First-principles data

GGA-PBEsol gives CsTiSeS2 (P-1, triclinic) a directionally averaged hole effective mass (harmonic mean) of 1.183 mₑ, a G_Hill of 7.37 GPa, a Hill Young's modulus EH of 19.62 GPa, a Poisson's ratio (Voigt–Reuss–Hill average) of 0.332 and a vL (polycrystal) of 2.871 km/s. GLLB-SC predicts that GeI2 (P6_3mc, hexagonal) has a directionally averaged hole effective mass (harmonic mean) of 1.446 mₑ.